Calculations on As substituting for N (6-fold site) in LaTaN2O [Fmm2] (1 in 16) with N12 (remark: doubtful: it includes the strain energy of another functional's geometry) yield a ΔE_sub of 3.43 eV.